With GFN1-xTB (tight binding), we obtain for Ag21Al2Sn in No. 71 (remark: doubtful: it includes the strain energy of another functional's geometry) an E_mix (ref. Ag7Al and Ag7Sn, both Fm-3m) of -20.71 meV per atom.